Computed values

- RbLi2F3 (Immm): DFT (r2SCAN) theoretical minimum direct energy gap 8.404 eV
- TlHgCl₃ (No. 62), (010) slab, 6.4 Å film: hybrid DFT (HSE06) (remark: doubtful: it includes the strain energy of another functional's geometry) E_surf 0.0 J/m2
- CsCuTiSe₃ (No. 11): hybrid DFT (HSE06) E_onset (α = 10 μm⁻¹) 1.804 eV, reflectance at 589 nm 32.74 %, refractive index n (λ = 589 nm) 3.268, extinction coefficient κ (λ = 589 nm) 1.104, refractive index n (λ = 193 nm) 2.054, extinction coefficient κ (λ = 193 nm) 1.269
- Sc₃Te₄ (No. 12), (110) slab, 7.8 Å film: DFT (r2SCAN) theoretical energy band gap 0.0 eV
- Zn4P2BrCl (I-4): DFT (r2SCAN) G_VRH 17.33 GPa, Hill-averaged Young's modulus 46.47 GPa, highest phonon frequency at q = 0 for the cell used in the calculation 421.1 cm⁻¹, ΔE_mix vs. I-42d Zn₂PBr and I-42d Zn₂PCl 2.972 meV per atom, isotropic Poisson ratio (VRH) 0.341, longitudinal sound velocity vl (polycrystalline) 4.217 km s⁻¹
- Ca₂GeP₂ (No. 36), (100) slab, 3.8 Å film: DFT (r2SCAN) E_surf 0.7 J/m2
- InSb₂Se, neutral In vacancy (VIn) in a sheet, 36-atom cell, from the pure elements: DFT (PBEsol) defect formation energy 1.4 eV
- TiMn2O6 (P-31m), (10-10) surface, 4.1 Å film: DFT (r2SCAN) (remark: not the ground state) largest local magnetic moment (spin contribution) 2.632 Bohr magnetons